First-principles data

r2SCAN gives C substituting for Ge in GeSi7 in R3 (1 in 4) a substitution energy of 1.18 eV.